polar orthorhombic (Pca21) HfO₂ with Sc on 6.25% of the cation sites and compensating vacancies on 1.56% of the O sites, (111) thin film, in-plane biaxial strain +1%, one Hf₃₀Sc₂O₆₃ quasirandom supercell, homogeneous ferroelectric switching along the polar/spacer layer-exchange path by r2SCAN+rVV10 (remark: this method missed its lab check; another path to the same state is lower; real films switch at far lower fields) => E_c,int from the path's maximum slope, forward direction 17.5 MV/cm, intrinsic coercive field for backward switching, from the steepest slope of the energy path 16.0 MV/cm
polar orthorhombic (Pca21) ZrO2 with Ga on 6.25% of the cation sites and compensating vacancies on 1.56% of the O sites, (001) film at -2% biaxial strain, one quasi-random Zr30Ga2O63 cell, uniform polarization reversal through the tetragonal structure by r2SCAN meta-GGA (remark: the same calculation in r2SCAN+rVV10 missed its lab check; real films switch at far lower fields) => E_c,int from the path's maximum slope, forward direction 10.2 MV/cm, intrinsic coercive field for backward switching, from the steepest slope of the energy path 6.0 MV/cm
polar orthorhombic (Pca21) HfO2 with Gd on 12.5% of the cation sites and F on 6.25% of the anion sites, stress-free, one quasi-random Hf28Gd4O60F4 cell, uniform polarization reversal with the polar and spacer layers swapping roles by DFT-LDA (remark: the same calculation in r2SCAN+rVV10 missed its lab check; another path to the same state is lower; real films switch at far lower fields) => E_c,int from the path's maximum slope, forward direction 23.4 MV/cm, intrinsic coercive field for backward switching, from the steepest slope of the energy path 12.0 MV/cm
polar orthorhombic (Pca21) Hf0.5Zr0.5O2 with Sr on 3.12% of the cation sites and compensating vacancies on 1.56% of the O sites, (001) film at -1% biaxial strain, one quasi-random Zr16Hf15SrO63 cell, uniform polarization reversal with the polar and spacer layers swapping roles by DFT (PBEsol) (remark: the same calculation in r2SCAN+rVV10 missed its lab check; real films switch at far lower fields) => E_c,int from the path's maximum slope, forward direction 11.1 MV/cm, intrinsic coercive field for backward switching, from the steepest slope of the energy path 9.8 MV/cm
ZrO₂:(Ge,Ce) in the polar Pca2₁ phase, on 3.12% and 3.12% of cation sites respectively, cell relaxed to zero stress, single Zr₃₀GeCeO₆₄ SQS, all units switched together via the tetragonal structure by DFT (PBEsol) (remark: the same calculation in r2SCAN+rVV10 missed its lab check; real films switch at far lower fields) => E_c,int from the path's maximum slope, forward direction 7.4 MV/cm, intrinsic coercive field for backward switching, from the steepest slope of the energy path 7.6 MV/cm
wurtzite AlN with Li on 12.5% of the cation sites and Hf on 25% of the cation sites, stress-free, one quasi-random Al30Hf12Li6N48 cell, uniform polarization reversal through the layered hexagonal structure by r2SCAN meta-GGA (remark: the same calculation in r2SCAN+rVV10 missed its lab check; real films switch at far lower fields) => E_c,int from the path's maximum slope, forward direction 6.3 MV/cm, intrinsic coercive field for backward switching, from the steepest slope of the energy path 8.0 MV/cm
polar orthorhombic (Pca21) HfO₂ with Nd on 6.25% of the cation sites and compensating vacancies on 1.56% of the O sites, (111) thin film, in-plane biaxial strain 0%, one Hf₃₀Nd₂O₆₃ quasirandom supercell, homogeneous ferroelectric switching along the polar/spacer layer-exchange path by DFT-LDA (remark: the same calculation in r2SCAN+rVV10 missed its lab check; real films switch at far lower fields) => E_c,int from the path's maximum slope, forward direction 13.7 MV/cm, intrinsic coercive field for backward switching, from the steepest slope of the energy path 7.7 MV/cm
HfO₂:(Sc,W) in the polar Pca2₁ phase, on 12.5% and 6.25% of cation sites respectively, fully relaxed, one Hf₂₆Sc₄W₂O₆₄ SQS, uniform shift-across (SA) switching path through Pbcm, O passing through the cation planes by r2SCAN+rVV10 (remark: this method missed its lab check; real films switch at far lower fields) => E_c,int from the path's maximum slope, forward direction 19.2 MV/cm, intrinsic coercive field for backward switching, from the steepest slope of the energy path 20.4 MV/cm